DFT results

r2SCAN+rVV10 gives polar Pca2₁ HfO2 with cation-site Y and anion-site H fractions of 6.25% and 3.12% respectively (stress-free, one quasi-random Hf30Y2O62H2 cell) an effective coordination number of Y of 6.9, a mean bond length of Y of 2.252 Å, an effective coordination number of Hf of 6.8, a mean bond length of Hf of 2.129 Å, an effective coordination number of O of 3.4 and a mean bond length of O of 2.133 Å.